DFT results

When a (001) slab of ZnIn$_2$Te$_3$Se (P1, No. 1) (outermost layer a half-occupied layer of In, subsurface 2 Te, from the bulk band edges) is calculated with r2SCAN+rVV10, the ionization potential is 5.07 eV.